{"compound": "ordered In0.25Ga0.75As0.5Sb0.5", "space_group": "R3m, No. 160", "method": "LDA", "electronic density of states near the Fermi level (within about 0.2 eV) [states/eV per atom]": 0.033}
{"compound": "D022-TiGa3", "space_group": "I4/mmm", "method": "rev-vdW-DF2", "electronic density of states near the Fermi level (within about 0.2 eV) [states/eV per atom]": 0.359, "mean Fermi velocity ⟨vF⟩ [10⁵ m/s]": 5.553}
{"compound": "Pt3Au2", "space_group": "P-3m1", "system": "+1% biaxial strain in the (11-20) plane", "method": "mBEEF", "electronic density of states near the Fermi level (within about 0.2 eV) [states/eV per atom]": 0.849, "energy relative to the unstrained structure [meV/atom]": 2.846, "direction-averaged in-plane stress σip (positive for tension) [GPa]": 3.038}
{"compound": "BaWAs3", "space_group": "C2/m, No. 12", "method": "r²SCAN", "electronic density of states near the Fermi level (within about 0.2 eV) [states/eV per atom]": 0.359}
{"compound": "LaYBi2", "space_group": "R-3m, No. 166", "method": "r2SCAN+SOC", "electronic density of states near the Fermi level (within about 0.2 eV) [states/eV per atom]": 0.152, "mean Fermi velocity ⟨vF⟩ [10⁵ m/s]": 6.098}
{"compound": "Mo3Pb", "space_group": "Pm-3n, No. 223", "method": "HSE06", "electronic density of states near the Fermi level (within about 0.2 eV) [states/eV per atom]": 0.539, "isotropic shear modulus μ (Hill approximation) [GPa]": 99.13, "isotropic Young's modulus in the Voigt–Reuss–Hill (VRH) scheme [GPa]": 260.2, "C11 [GPa]": 396.3, "C12 [GPa]": 148.3, "C44 [GPa]": 85.33}
{"compound": "La2Pt4ZnAg3", "space_group": "C222, No. 21", "method": "PBEsol", "electronic density of states near the Fermi level (within about 0.2 eV) [states/eV per atom]": 0.378}
{"compound": "ordered Hg0.4Cd0.6", "space_group": "C2/m, No. 12", "method": "LDA", "electronic density of states near the Fermi level (within about 0.2 eV) [states/eV per atom]": 0.297}
{"compound": "La4RuZn", "space_group": "Cmmm, No. 65", "method": "PBEsol", "electronic density of states near the Fermi level (within about 0.2 eV) [states/eV per atom]": 1.434, "direction-averaged Drude plasma frequency [eV]": 2.639, "directionally averaged resistivity–mean free path product [10⁻¹⁶ Ω m²]": 17.86}
{"compound": "Ta2WRu2", "space_group": "I4mm, No. 107", "method": "mBEEF", "electronic density of states near the Fermi level (within about 0.2 eV) [states/eV per atom]": 1.314}
{"compound": "CuAuBi3", "space_group": "P2_1/m, No. 11", "method": "PBEsol", "remark": "doubtful", "electronic density of states near the Fermi level (within about 0.2 eV) [states/eV per atom]": 0.454}
{"compound": "Sr4ZnIn", "space_group": "P4/mmm, No. 123", "system": "ε_[001] = +2.4%, uniaxial", "method": "PBEsol+D3(BJ)", "electronic density of states near the Fermi level (within about 0.2 eV) [states/eV per atom]": 0.843}
{"compound": "Sb3Se2", "space_group": "R-3m, No. 166", "system": "biaxially strained by -2.4% in the (0001) plane", "method": "GAM", "electronic density of states near the Fermi level (within about 0.2 eV) [states/eV per atom]": 0.755, "direction-averaged in-plane stress σip (positive for tension) [GPa]": -1.133}
{"compound": "Ni5Cu", "space_group": "P4/mmm", "method": "LDA", "electronic density of states near the Fermi level (within about 0.2 eV) [states/eV per atom]": 1.534, "spin polarization near the Fermi level [%]": -73.68, "maximum spin magnetic moment on a single atom [μ_B]": 0.615}
{"compound": "CaScAu2Ga2", "space_group": "P-3m1, No. 164", "system": "pressure: 8 GPa", "method": "HSE06", "electronic density of states near the Fermi level (within about 0.2 eV) [states/eV per atom]": 0.321}
{"compound": "TiTa2Cr", "space_group": "P4/mmm, No. 123", "method": "HSE06", "electronic density of states near the Fermi level (within about 0.2 eV) [states/eV per atom]": 0.990, "mean Fermi velocity ⟨vF⟩ [10⁵ m/s]": 3.965}
{"compound": "ordered TiIn0.5Ga0.5", "space_group": "P4/mmm, No. 123", "system": "in the Ti2InAl lattice", "method": "WC", "electronic density of states near the Fermi level (within about 0.2 eV) [states/eV per atom]": 0.744, "mean Fermi velocity ⟨vF⟩ [10⁵ m/s]": 3.361}
{"compound": "Na2Ga2S3Se", "space_group": "P3m1", "system": "at 3 GPa", "method": "rev-vdW-DF2", "electronic density of states near the Fermi level (within about 0.2 eV) [states/eV per atom]": 0.505}
{"compound": "ScGa2", "space_group": "P6/mmm, No. 191", "method": "MS0", "electronic density of states near the Fermi level (within about 0.2 eV) [states/eV per atom]": 0.369, "mean Fermi velocity ⟨vF⟩ [10⁵ m/s]": 6.328}
{"compound": "Mg2AuIn", "space_group": "Cmmm, No. 65", "method": "vdW-DF3-opt1", "electronic density of states near the Fermi level (within about 0.2 eV) [states/eV per atom]": 0.285, "mean Fermi velocity ⟨vF⟩ [10⁵ m/s]": 10.65}
{"compound": "Ti5MoSi2", "space_group": "P-4m2", "method": "HSE12s+SOC", "electronic density of states near the Fermi level (within about 0.2 eV) [states/eV per atom]": 1.106}
{"compound": "NiRhF6", "space_group": "R-3", "method": "WC", "electronic density of states near the Fermi level (within about 0.2 eV) [states/eV per atom]": 0.795, "spin polarization near the Fermi level [%]": -48.95, "maximum spin magnetic moment on a single atom [μ_B]": 1.690}
{"compound": "LuAuSi", "space_group": "P6_3mc, No. 186", "method": "vdW-DF2", "electronic density of states near the Fermi level (within about 0.2 eV) [states/eV per atom]": 0.217}
{"compound": "Ti2NbGe6", "space_group": "C222, No. 21", "method": "PBEsol", "electronic density of states near the Fermi level (within about 0.2 eV) [states/eV per atom]": 0.349, "isotropic shear modulus μ (Hill approximation) [GPa]": 108.7, "isotropic Young's modulus in the Voigt–Reuss–Hill (VRH) scheme [GPa]": 258.7, "Poisson's ratio (Voigt–Reuss–Hill average)": 0.190, "polycrystalline P-wave velocity [km s⁻¹]": 6.197, "polycrystalline transverse sound velocity [km s⁻¹]": 3.836}